Simulation summary

Crystal; Space group; Theory; Computed energy gap [eV]
S₄Te₃Y₄; C2/m; LAK; 1.9